Calculations on O<sub>2</sub> adsorbed on the fluorinated m-HfO<sub>2</sub>(-111) surface with a surface F density of 18.3 nm⁻² (molecularly adsorbed at 0.76 per nm²) with r2SCAN+rVV10 (remark: the surface is metastable, as it has a lower form) yield a shortest nonbonded distance from O of the adsorbed species to Hf of the substrate surface of 3.23 Å and a largest-magnitude change in O-O bond length on adsorption (signed) of 0.000 Å.